crystal, symmetry, system, functional, electron peak velocity v_peak [10⁷ cm/s], field E at which electron v_d reaches 90% of v_max [kV/cm], relative decrease in electron velocity between the peak-velocity field and twice that field [%], electron drift velocity under an applied field of 100 kV/cm [10⁷ cm/s], ensemble-averaged electron energy at a field strength of 100 kV/cm [eV], transient electron drift velocity averaged over the initial 50 nm at 100 kV/cm [10⁷ cm/s]
Ga2Se5, "P21212, no. 18", "bands: hse06, direction: fastest, kelvin: 300, field: 100, length: 50", ensemble Monte Carlo (on r²SCAN's valleys corrected by HSE06), 0.54, 95, 15, 0.50, 0.107, 0.51